DFT results

HSE run on theta-Al2O3, interstitial Mn atom, in the most stable geometry along its diffusion pathway (remark: not checked against measurements) finished: charge-state +2 relaxation volume, Fermi level pinned to the valence band edge = 16.5 Å^3, relaxation volume at charge +2, Fermi level at the bottom of the conduction band = 31.0 Å^3
GGA-PBEsol run on tetragonal GeO2, interstitial S atom, in the most stable geometry along its diffusion pathway (remark: a rival form or path lies close; not checked against measurements) finished: charge-state +2 relaxation volume, Fermi level pinned to the valence band edge = 19.9 Å^3, relaxation volume at charge +2, Fermi level at the bottom of the conduction band = 36.4 Å^3
DD-r2SCAN run on α-quartz SiO2 (space group P3221), C on O's site next to Mg on Si's site, in its lowest form at each charge (remark: the spin is unsure; not checked against measurements) finished: relaxation volume of the defect with charge 0 = -5.4 Å^3
DD-r2SCAN run on wurtzite AlN (space group P63mc), Hf–Mg defect pair (Hf_Al–Mg_Al), energetically preferred configuration in each charge state (remark: not checked against measurements) finished: charge-state -1 relaxation volume, Fermi level pinned to the valence band edge = 14.1 Å^3, relaxation volume at charge -1, Fermi level at the bottom of the conduction band = 7.1 Å^3, slope of defect formation energy vs. (001) biaxial tensile strain, charge state -1, Fermi level at VBM = -450 meV/%, dE_f/dε for uniaxial stress ∥ [100] (ε > 0 in tension, q = -1, E_F = E_VBM, min. over orientations) = -162 meV/%, max ∂E_form/∂ε for [100] uniaxial stress, tension positive, maximum taken over orientations, charge state q = -1, ε_F = VBM = -157 meV/%
r²SCAN run on ordered Hf0.5Zr0.5O2 (space group Pc), La–W defect pair (La_Hf–W_Hf), ordered alloy, ground-state structure in each charge state (remark: not checked against measurements) finished: relaxation volume of the defect with charge 0 = 10.6 Å^3
r²SCAN run on NbSi2 (space group P6222), Si migration by the vacancy mechanism, self-diffusion finished: relaxation volume Ω_rel of the lowest-energy state = -1.1 Å^3, transition-state relaxation volume = -0.2 Å^3
DD-r2SCAN run on cubic diamond (C), B–Be defect pair (B_C–Be_C), energetically preferred configuration in each charge state finished: relaxation volume of the defect with charge 0 = 6.1 Å^3, lowest (most negative or least positive) strain derivative of the formation energy among defect orientations, (001) biaxial tension, q = 0 = -363 meV/%, upper bound over defect orientations of the formation energy change per unit tensile biaxial strain in the (001) plane, defect charge 0 = -298 meV/%, lowest slope of formation energy vs. tensile strain among defect orientations, uniaxial stress along [110], charge 0 = -252 meV/%, maximum ∂E_form/∂ε over orientations, uniaxial tension along [110] with lateral relaxation, charge state 0 = -107 meV/%
r²SCAN run on bixbyite Y2O3, interstitial Ni atom, in the most stable geometry along its diffusion pathway (remark: not checked against measurements) finished: charge-state +2 relaxation volume, Fermi level pinned to the valence band edge = 5.5 Å^3, relaxation volume at charge +2, Fermi level at the bottom of the conduction band = 14.2 Å^3
DD-r2SCAN run on diamond cubic Si (space group Fd-3m), Se–Ni defect pair (Se_Si–Ni_i), energetically preferred configuration in each charge state finished: charge-state +1 relaxation volume, Fermi level pinned to the valence band edge = 10.1 Å^3, relaxation volume at charge +1, Fermi level at the bottom of the conduction band = 7.4 Å^3, lowest (most negative or least positive) strain derivative of the formation energy among defect orientations, (001) biaxial tension, charge state +1, Fermi level at the valence band maximum = -102 meV/%, largest (most positive) strain derivative of the formation energy among defect orientations, (001) biaxial tension, charge state +1, Fermi level at the valence band maximum = -33 meV/%, dE_f/dε for uniaxial stress ∥ [110] (ε > 0 in tension, q = +1, E_F = E_VBM, min. over orientations) = -53 meV/%, max ∂E_form/∂ε for [110] uniaxial stress, tension positive, maximum taken over orientations, charge state q = +1, ε_F = VBM = 1 meV/%
r²SCAN run on wurtzite GaN (space group P63mc), Mn–Sn defect pair (Mn_Ga–Sn_Ga), energetically preferred configuration in each charge state (remark: not checked against measurements) finished: charge-state +1 relaxation volume, Fermi level pinned to the valence band edge = 8.4 Å^3, relaxation volume at charge +1, Fermi level at the bottom of the conduction band = 14.1 Å^3, slope of defect formation energy vs. (001) biaxial tensile strain, charge state +1, Fermi level at VBM = -227 meV/%, dE_f/dε for uniaxial stress ∥ [100] (ε > 0 in tension, q = +1, E_F = E_VBM, min. over orientations) = -104 meV/%, max ∂E_form/∂ε for [100] uniaxial stress, tension positive, maximum taken over orientations, charge state q = +1, ε_F = VBM = -61 meV/%
DD-r2SCAN run on 4H-SiC (space group P63mc), B–Cl defect pair (B_C–Cl_C), energetically preferred configuration in each charge state (remark: not checked against measurements) finished: charge-state +1 relaxation volume, Fermi level pinned to the valence band edge = 15.8 Å^3, relaxation volume at charge +1, Fermi level at the bottom of the conduction band = 16.3 Å^3, slope of defect formation energy vs. (001) biaxial tensile strain, charge state +1, Fermi level at VBM = -451 meV/%, dE_f/dε for uniaxial stress ∥ [100] (ε > 0 in tension, q = +1, E_F = E_VBM, min. over orientations) = -181 meV/%, max ∂E_form/∂ε for [100] uniaxial stress, tension positive, maximum taken over orientations, charge state q = +1, ε_F = VBM = -177 meV/%
HSEsol run on zincblende ZnSe, Se-site P, energetically preferred configuration in each charge state (remark: not checked against measurements) finished: relaxation volume of the defect with charge 0 = -4.0 Å^3, strain derivative of the formation energy in charge state 0 under tensile biaxial strain in the (001) plane = 14 meV/%, lowest slope of formation energy vs. tensile strain among defect orientations, uniaxial stress along [110], charge 0 = -8 meV/%, maximum ∂E_form/∂ε over orientations, uniaxial tension along [110] with lateral relaxation, charge state 0 = 22 meV/%
HSE run on monoclinic HfO2 (space group P21/c), Sr on Hf's site next to W on Hf's site, in its lowest form at each charge (remark: not checked against measurements) finished: charge-state -2 relaxation volume, Fermi level pinned to the valence band edge = 11.8 Å^3, relaxation volume at charge -2, Fermi level at the bottom of the conduction band = 11.7 Å^3
r²SCAN run on sinoite (Si2N2O), Al–F defect pair (Al_Si–F_O), energetically preferred configuration in each charge state (remark: the pair may not be bound; not checked against measurements) finished: charge-state -2 relaxation volume, Fermi level pinned to the valence band edge = 9.2 Å^3, relaxation volume at charge -2, Fermi level at the bottom of the conduction band = -12.1 Å^3, slope of defect formation energy vs. (001) biaxial tensile strain, charge state -2, Fermi level at VBM = -95 meV/%, linear coefficient of E_f(ε) for uniaxial stress in the [100] direction, ε > 0 in tension, charge state -2, ε_F at the VBM = -31 meV/%
DD-r2SCAN run on β-Si3N4, C–C defect pair (C_N–C_Si), energetically preferred configuration in each charge state (remark: not checked against measurements) finished: charge-state -1 relaxation volume, Fermi level pinned to the valence band edge = -1.4 Å^3, relaxation volume at charge -1, Fermi level at the bottom of the conduction band = -3.7 Å^3, slope of defect formation energy vs. (001) biaxial tensile strain, charge state -1, Fermi level at VBM = -81 meV/%, dE_f/dε for uniaxial stress ∥ [100] (ε > 0 in tension, q = -1, E_F = E_VBM, min. over orientations) = -77 meV/%, max ∂E_form/∂ε for [100] uniaxial stress, tension positive, maximum taken over orientations, charge state q = -1, ε_F = VBM = 46 meV/%
GGA-PBEsol run on zinc-blende GaAs (space group F-43m), interstitial Mo, in the lowest form on its migration path (remark: the same calculation in r2SCAN missed its lab check) finished: relaxation volume of the defect with charge 0 = 6.1 Å^3
DD-r2SCAN run on zincblende GaP (space group F-43m), Te–vacancy defect pair (Te_P–V_Ga), energetically preferred configuration in each charge state (remark: not checked against measurements) finished: charge-state -2 relaxation volume, Fermi level pinned to the valence band edge = -0.2 Å^3, relaxation volume at charge -2, Fermi level at the bottom of the conduction band = 5.5 Å^3, slope of defect formation energy vs. (001) biaxial tensile strain, charge state -2, Fermi level at VBM = 1 meV/%, dE_f/dε for uniaxial stress ∥ [110] (ε > 0 in tension, q = -2, E_F = E_VBM, min. over orientations) = -10 meV/%, max ∂E_form/∂ε for [110] uniaxial stress, tension positive, maximum taken over orientations, charge state q = -2, ε_F = VBM = 12 meV/%
HSE run on c-In2O3, C–Ga defect pair (C_O–Ga_In), energetically preferred configuration in each charge state (remark: not checked against measurements) finished: charge-state +2 relaxation volume, Fermi level pinned to the valence band edge = 12.2 Å^3, relaxation volume at charge +2, Fermi level at the bottom of the conduction band = 24.1 Å^3, lowest (most negative or least positive) strain derivative of the formation energy among defect orientations, (001) biaxial tension, charge state +2, Fermi level at the valence band maximum = -219 meV/%, largest (most positive) strain derivative of the formation energy among defect orientations, (001) biaxial tension, charge state +2, Fermi level at the valence band maximum = 33 meV/%, dE_f/dε for uniaxial stress ∥ [110] (ε > 0 in tension, q = +2, E_F = E_VBM, min. over orientations) = -103 meV/%, max ∂E_form/∂ε for [110] uniaxial stress, tension positive, maximum taken over orientations, charge state q = +2, ε_F = VBM = 52 meV/%
r²SCAN run on rutile SnO2 (space group P42/mnm), Sn-site vanadium, energetically preferred configuration in each charge state (remark: not checked against measurements) finished: relaxation volume of the defect with charge 0 = -7.0 Å^3
r²SCAN run on zinc-blende InP (space group F-43m), Si on In's site next to interstitial H, in its lowest form at each charge finished: relaxation volume of the defect with charge 0 = -13.3 Å^3, strain derivative of the formation energy in charge state 0 under tensile biaxial strain in the (001) plane = 51 meV/%, lowest slope of formation energy vs. tensile strain among defect orientations, uniaxial stress along [110], charge 0 = 23 meV/%, maximum ∂E_form/∂ε over orientations, uniaxial tension along [110] with lateral relaxation, charge state 0 = 28 meV/%
DD-r2SCAN run on monoclinic Ga2O3, Ge–N defect pair (Ge_Ga–N_O), energetically preferred configuration in each charge state (remark: not checked against measurements) finished: charge-state +1 relaxation volume, Fermi level pinned to the valence band edge = 1.0 Å^3, relaxation volume at charge +1, Fermi level at the bottom of the conduction band = 8.2 Å^3
r²SCAN run on IrO2 (space group P42/mnm), interstitial S (S_i) diffusion, resting state S_O plus kicked-out O, rate-limiting saddle of three-dimensional migration, CN = 1 O, off-lattice host O (remark: rough, from a coarse k-mesh) finished: defect relaxation volume = 19.5 Å^3
r²SCAN run on cubic ZnTe, tellurium divacancy (V_Te–V_Te), energetically preferred configuration in each charge state (remark: the pair may not be bound; not checked against measurements) finished: charge-state +4 relaxation volume, Fermi level pinned to the valence band edge = 69.6 Å^3, relaxation volume at charge +4, Fermi level at the bottom of the conduction band = 134.3 Å^3, lowest (most negative or least positive) strain derivative of the formation energy among defect orientations, (001) biaxial tension, charge state +4, Fermi level at the valence band maximum = -200 meV/%, largest (most positive) strain derivative of the formation energy among defect orientations, (001) biaxial tension, charge state +4, Fermi level at the valence band maximum = -193 meV/%, dE_f/dε for uniaxial stress ∥ [110] (ε > 0 in tension, q = +4, E_F = E_VBM, min. over orientations) = -102 meV/%, max ∂E_form/∂ε for [110] uniaxial stress, tension positive, maximum taken over orientations, charge state q = +4, ε_F = VBM = -89 meV/%
r²SCAN run on Pd (space group Fm-3m), interstitial Ar atom, non-ground-state site, Ar occupying an Pd site and displacing its Pd, CN 13 (Pd), host Pd off lattice sites, d = 0.06 Å to nearest ideal Pd site (remark: run without spin, though r2SCAN would give the crystal moments; rough, from a coarse k-mesh) finished: defect relaxation volume = 39.5 Å^3
r²SCAN run on zincblende ZnS, Zn-site Au, energetically preferred configuration in each charge state (remark: not checked against measurements) finished: charge-state -1 relaxation volume, Fermi level pinned to the valence band edge = 5.3 Å^3, relaxation volume at charge -1, Fermi level at the bottom of the conduction band = -4.0 Å^3, slope of defect formation energy vs. (001) biaxial tensile strain, charge state -1, Fermi level at VBM = -21 meV/%, linear coefficient of E_f(ε) for uniaxial stress in the [110] direction, ε > 0 in tension, charge state -1, ε_F at the VBM = -11 meV/%
DD-r2SCAN run on zircon (ZrSiO4), La–H defect pair (La_Zr–H_i), energetically preferred configuration in each charge state (remark: not checked against measurements) finished: charge-state +2 relaxation volume, Fermi level pinned to the valence band edge = 19.9 Å^3, relaxation volume at charge +2, Fermi level at the bottom of the conduction band = 28.5 Å^3
HSE run on B1 MgO, Mg-site vanadium, energetically preferred configuration in each charge state (remark: not checked against measurements) finished: charge-state +1 relaxation volume, Fermi level pinned to the valence band edge = 0.3 Å^3, relaxation volume at charge +1, Fermi level at the bottom of the conduction band = 10.6 Å^3
r²SCAN run on cubic BAs, Si–H defect pair (Si_B–H_i), energetically preferred configuration in each charge state (remark: not checked against measurements) finished: relaxation volume of the defect with charge 0 = 16.2 Å^3, strain derivative of the formation energy in charge state 0 under tensile biaxial strain in the (001) plane = -219 meV/%, lowest slope of formation energy vs. tensile strain among defect orientations, uniaxial stress along [110], charge 0 = -137 meV/%, maximum ∂E_form/∂ε over orientations, uniaxial tension along [110] with lateral relaxation, charge state 0 = -79 meV/%
r²SCAN run on Ti2AlC (space group P63/mmc), He migration by the interstitial mechanism, at the highest saddle for diffusion in three dimensions, He next to 2 Ti and 2 C (remark: rough, from a coarse k-mesh) finished: defect relaxation volume = 5.4 Å^3
HSE run on monoclinic ZrO2 (space group P21/c), Cl–Ga defect pair (Cl_O–Ga_Zr), energetically preferred configuration in each charge state (remark: not checked against measurements) finished: charge-state -2 relaxation volume, Fermi level pinned to the valence band edge = 7.4 Å^3, relaxation volume at charge -2, Fermi level at the bottom of the conduction band = 8.6 Å^3, slope of defect formation energy vs. (001) biaxial tensile strain, charge state -2, Fermi level at VBM = -201 meV/%, linear coefficient of E_f(ε) for uniaxial stress in the [100] direction, ε > 0 in tension, charge state -2, ε_F at the VBM = -54 meV/%
r²SCAN run on TiAlN2 (space group I41/amd), P migration by the interstitial mechanism, at rest P takes a site of N and pushes that atom out, at the highest saddle for diffusion in three dimensions, P next to 2 N and 1 Al and 1 Ti, host Al displaced off the lattice sites (remark: rough, from a coarse k-mesh) finished: defect relaxation volume = 22.0 Å^3
r²SCAN run on Ta2C (space group P-3m1), interstitial Cl (Cl_i) diffusion, in its stable configuration Cl displaces C and occupies its site, at the highest-energy transition state for 3D diffusion, Cl coordinated by 6 Ta and 1 C, host C off its regular sites (remark: rough, from a coarse k-mesh) finished: defect relaxation volume = 17.7 Å^3